DFT results

r2SCAN meta-GGA gives a defect pair of a Ti-for-Hf substitution and the N interstitial (Ti_{Hf}–Nᵢ) in monoclinic hafnium oxide (M_tot = 0 μ_B at q = +3, M_tot = 1 μ_B at q = +2, metastable state at q = +3) (remark: such values missed their lab check) an E_rel (q = +3, from the q = +2 geometry) of 1.09 eV, a S_HR in charge state +3, from the geometry of charge state +2 of 25, an effective harmonic phonon energy of the q = +3 potential energy curve in the +3/+2 configuration coordinate diagram of 37 meV, an E_rel (q = +2, from the q = +3 geometry) of 1.27 eV, a S_HR in charge state +2, from the geometry of charge state +3 of 29 and an effective harmonic phonon energy of the q = +2 potential energy curve in the +3/+2 configuration coordinate diagram of 38 meV.

r2SCAN meta-GGA predicts that a Se-for-O substitution (Se_{O}) in alpha-alumina [R-3c, No. 167] (q = +4, Se displaced from the lattice site on relaxation, similar to a vacancy–interstitial complex) has a selenium–aluminum separation (2nd closest Al atom neighbouring Se or its initial position) of 2.84 angstrom, a Se–Al bond-stretching force constant k (2nd closest Al among the neighbours of Se and of its original site) of 2.3 eV/Å², a d(Se–Al) for the 3rd closest Al neighboring Se or its starting site of 2.93 angstrom, a k_stretch(Se–Al) for the 3rd closest Al to Se among those adjacent to it or to its initial site of 1.3 eV/Å², a Se–Al distance (4th nearest Al among the neighbors of Se and of its original site) of 3.10 angstrom and a Se–Al stretching force constant for the 4th nearest Al among the neighbors of Se and of its initial site of 0.4 eV/Å².

r2SCAN meta-GGA gives a defect pair of a Ca-for-Ga substitution and a native Ga interstitial (Ca_{Ga}–Gaᵢ) in wurtzite gallium nitride [P6₃mc, No. 186] (in the q = +2 charge state) a Bader atomic charge at a single Ga site (distance to defect centre: 1.1 Å) of 1.54 e, a N Bader charge (mean of 2 atoms, 1.8 Å from defect centre) of -1.63 e, a Bader atomic charge at a single N site (distance to defect centre: 2.4 Å) of -1.64 e, a Bader atomic charge at a single N site (distance to defect centre: 2.5 Å) of -1.59 e, a Ga Bader charge (mean of 2 atoms, 3.0 Å from defect centre) of 1.56 e and a Bader atomic charge at a single N site (distance to defect centre: 3.1 Å) of -1.67 e.

transition-state theory on HSE06-D3(BJ)//r2SCAN+rVV10 gives the reaction C2H4(g) → C2H4* (addition to dangling bonds; one C atom bonds to each site) at two top atoms that face each other across a trough (bare C and bare C) on otherwise hydrogen-terminated diamond(110) (1.07 nm² supercell) (remark: r2SCAN+rVV10 missed its lab check on barriers) a lg(r/s⁻¹) per free surface site, gas → TS, 1 Torr, 700 °C of 0.6, a lg(r/s⁻¹) per free surface site, gas → TS, 1 Torr, 900 °C of 1.0 and a lg(r/s⁻¹) per free surface site, gas → TS, 1 Torr, 1100 °C of 1.2.

r2SCAN+rVV10//rev-vdW-DF2 predicts that CO coadsorbed with acac on Mo(110) (acac preadsorbed at 2.3 nm⁻²) (1.75 nm² cell, acac: acetylacetonate) (remark: the same calculation in rev-vdW-DF2 missed its lab check on clean surfaces; the layer has a lower arrangement that the search missed; the clean surface's cell may differ in width) has an adsorption energy relative to that on the clean surface (positive = destabilized) of -0.13 eV.

HISS predicts that a defect pair of substitutional Zn and the O interstitial (Zn_{Si}–Oᵢ) in diamond cubic silicon [Fd-3m, No. 227] (spin magnetic moments of 1 and 0 μB in charge states -1 and -2, respectively) (remark: the pair isn't bound at some charges; such values missed their lab check) has an E_abs for electron photoemission to the conduction band from q = -2 (vertical) of 0.61 eV and a vertical emission energy for radiative hole capture at charge state -2 of 0.81 eV.

r2SCAN meta-GGA gives an extra C atom in amorphous Ru80P20 (in one cell, at the most stable site, with nearby atoms Ru 1.94, Ru 1.98, Ru 2.05, Ru 2.10, Ru 2.15, Ru 2.37 Å away, without zero-point energy) (remark: not checked against measurements; a learned potential made the glass) a solution energy per solute atom at the energetically preferred site, with respect to diamond of 0.70 eV.

HSE06-D3(BJ)//r2SCAN+rVV10 with a ωB97M-V cluster correction predicts that the reaction (O)2Zr(NMe2)2* + H2O → (O)2Zr(NMe2)(OH)* + HNMe2 (co-reactant's ligand exchange; following O-H* + Zr(NMe2)4 → O-Zr(NMe2)3* + HNMe2 and then O-H* + O-Zr(NMe2)3* → (O)2Zr(NMe2)2* + HNMe2; the grafted Zr is bonded to two O and one OH of the surface) on amorphous SiO₂ with 4.1 × 10¹⁴ OH groups/cm² (cell area 1.45 nm²) (remark: r2SCAN+rVV10 missed its lab check on barriers; a barrierless path may exist; one patch of a glass that a learned potential made) has an E(TS) − E(adsorbed reactants) of 0.32 eV, a ΔE‡ relative to separated reactants of -0.45 eV, a back-reaction barrier from the surface-bound products of 1.26 eV and an overall barrier E_b (biggest climb from any state to a downstream state, up to and including desorption) of 1.14 eV.